First-principles data

| Compound | System | Method | Remark | Thickness above which it is more stable than the rutile (P42/mnm) phase (at that phase's density) [nm] |
|---|---|---|---|---|
| free film of α-PbO2-type (Pbcn) TiO2 | with water at a chemical potential of -1.0 eV from a free molecule's energy at 0 K, from bulk and surface energies alone | one-shot HSE06 on r2SCAN+rVV10 orbitals and geometries | the same calculation in r2SCAN+rVV10 missed its lab check; probably wrong, as the bulk phases come out in the wrong order | 14 |